First-principles data

C_i at the fcc Ir asymmetric Σ75 (3 -4 0)/(2 -11 10) GB (52.2° misorientation), site ranked 1 of 160 by stability with a machine-learned interatomic potential (1 = most stable), 0.9 solute atoms/nm² / DFT-PBEsol (remark: not checked against measurements) / segregation energy, E_seg = E(segregated) − E(most stable site in bulk Ir): -1.72 eV